Simulation summary

r2SCAN+rVV10 predicts that the (110) surface of Li4Ba3As4 [Immm] has a surface energy γ of 0.67 J m⁻².
PBE predicts that the (001) surface of Th2Ge [I4/mcm] has a surface energy γ of 1.28 J m⁻².
PBE gives the (103) facet of Ce2Os [I4/mmm] a surface energy γ of 0.91 J m⁻².
r2SCAN+rVV10 gives the (111) facet of half-Heusler MgPtSb a surface energy γ of 1.08 J m⁻².
r²SCAN gives the (114) surface of D023-ZrGa3 [I4/mmm] a surface energy γ of 1.15 J m⁻².
PBE gives the (10-10) facet of BaAu [P-6m2] a surface energy γ of 0.38 J m⁻².
r2SCAN+rVV10 gives the (110) facet of CsCl-type ZrRu a surface energy γ of 2.55 J m⁻².
r²SCAN gives the (201) facet of BaNiSi [Pnma] (NSP calculation) a surface energy γ of 0.71 J m⁻².
r²SCAN gives the (20-1) facet of AcIr3B2 [C2/m] a surface energy γ of 1.35 J m⁻².
PBE gives the (001) surface of CsRh2As2 [I4/mmm] a surface energy γ of 0.23 J m⁻².
r2SCAN+rVV10 predicts that the (100) surface of Ti3SnH [Pm-3m] has a surface energy γ of 1.86 J m⁻².
PBE gives the (111) facet of Heusler CuAuZn2 [Fm-3m] a surface energy γ of 1.00 J m⁻².
r²SCAN gives the (001) facet of TbOs2Si2 [I4/mmm] (alt. termination) a surface energy γ of 1.76 J m⁻².
r²SCAN gives the (001) facet of CsNaPd4As4 [P4/mmm] a surface energy γ of 0.31 J m⁻².
r²SCAN predicts that the (111) facet of BaTm2NiO5 [P4/mbm] (NSP calculation) (remark: may be polar) has a surface energy γ of 1.63 J m⁻².
r2SCAN+rVV10 gives the (0001) facet of K2BaCe2As4 [R-3m] a surface energy γ of 0.10 J m⁻².
r2SCAN+rVV10 gives the (0001) surface of TlHfSeS [P3m1] a surface energy γ of 0.30 J m⁻².
r²SCAN predicts that the (111) facet of fluorite-type MgF2 has a surface energy γ of 0.46 J m⁻².
r2SCAN+rVV10 predicts that the (001) facet of Ba2NbO4 [I4/mmm] has a surface energy γ of 0.62 J m⁻².
PBE gives the (110) facet of Y2PdCu [Fm-3m] a surface energy γ of 1.01 J m⁻².
r2SCAN+rVV10 gives the (0001) facet of CsPd3Te2 [R-3m] a surface energy γ of 0.21 J m⁻².
r²SCAN predicts that the (11-20) facet of SrYAsS [R3m] has a surface energy γ of 1.04 J m⁻².
r²SCAN gives the (010) surface of LiMgPd [Pbam] a surface energy γ of 0.63 J m⁻².
r²SCAN predicts that the (001) facet of LaIrZnSnSi [P4/nmm] has a surface energy γ of 1.22 J m⁻².